Crystal  Space group  Method  Remark  Result
rhombohedral Ga2HgSe2  No. 166  HSE06 + SOC  -  n_i at 900 K 1.7e+15 per cm³
tetragonal calcium carbide (CaC2)  No. 139  r2SCAN + SOC  -  n_i at 900 K 6.6e+15 per cm³
monoclinic BiTeSe  No. 12  HSE06 + SOC  -  n_i at 300 K 9.9e+15 per cm³; n_i at 600 K 1.2e+18 per cm³; n_i at 900 K 9.4e+18 per cm³
Li4SrP2  R-3m  HSE06 + SOC  -  n_i at 900 K 4.8e+15 per cm³
orthorhombic Cd2HgTe3  No. 36  HSE06 + SOC  -  n_i at 600 K 4.5e+15 per cm³; n_i at 900 K 1.1e+17 per cm³
LiMg2Ga  Fm-3m  r2SCAN + SOC  The undoped crystal's own electrons and holes change the coefficient by 10 μV/K or more up to 10²¹ per cm³ at 300 K, up to 10²¹ at 600 K and up to 10²¹ at 900 K, and the second set's often at heavier doping and lower temperature too. Those values, of which some even have their sign reversed, hang on the overlap, and on giving electrons and holes the same relaxation time. r2SCAN can close a real gap. HSE06 gives these bands no gap  n_i at 300 K 1.4e+21 per cm³; n_i at 600 K 1.4e+21 per cm³; n_i at 900 K 1.5e+21 per cm³
cubic RhBiSe  No. 198  HSE06 + SOC  -  n_i at 300 K 1.6e+15 per cm³; n_i at 600 K 8.6e+17 per cm³; n_i at 900 K 9.7e+18 per cm³
tetragonal GaInAg2S4  No. 82  r2SCAN + SOC  The undoped crystal's own electrons and holes change the coefficient by 10 μV/K or more up to 10¹⁸ per cm³ at 900 K, and the second set's often at heavier doping and lower temperature too. Those values hang on the gap, and on giving electrons and holes the same relaxation time. r2SCAN usually makes a gap too narrow. HSE06 gives these bands a gap of 1.83 eV  n_i at 600 K 4.3e+14 per cm³; n_i at 900 K 4.2e+16 per cm³